Q: What does DFT-r2SCAN give for the La-Mg-Al compound La₄Mg₃Al [R-3m, No. 166]?
A: The shear modulus μ is 23 GPa and the E is 57 GPa.